Compound & Symmetry & Theory & Bulk modulus K [GPa] \\
\hline
Zn₃O₃H₄ & Imm2, no. 44 & r2SCAN meta-GGA & 43 \\
Ni3RhPt2 & P4/mmm & r2SCAN meta-GGA & 234 \\
Cu2HfI6 & P-1 & r²SCAN+rVV10 & 14 \\
CsBa4Ag4 & Pmmn & r²SCAN+rVV10 & 11 \\